Computed values

* ZrTiC2 (R-3m), Na substituting for Zr, 1 in 7: DFT (PBE) density of states within about 0.4 eV of the Fermi level 0.288 states/eV per atom
* Zr$_{6}$CN$_{5}$ (No. 65), point defect O$_{\mathrm{N}}$ (site 3 of 3), dopant: O, 20%: r2SCAN+rVV10 density of states within about 0.4 eV of the Fermi level 0.335 states/eV per atom
* MgGa3 (P63/mmc), neutral H interstitial, 24-atom cell: BLYP (remark: doubtful) density of states within about 0.4 eV of the Fermi level 0.393 states/eV per atom
* Al$_{4}$TaTi (No. 38): rSCAN density of states within about 0.4 eV of the Fermi level 0.403 states/eV per atom